First-principles data

## CaAg₃Zn₂ (space group P6₃/mmc, hexagonal)
DFT (r2SCAN) results
nearest-neighbour bond length d(Ag–Zn): 2.63 Å
nearest-neighbour bond length d(Ca–Ag): 3.12 Å

## CdZr₂TeO₈ (space group Cmmm, orthorhombic)
DFT (r2SCAN) results
nearest-neighbour bond length d(Te–O): 1.92 Å
nearest-neighbour bond length d(Zr–O): 2.03 Å
nearest-neighbour bond length d(Cd–O): 2.16 Å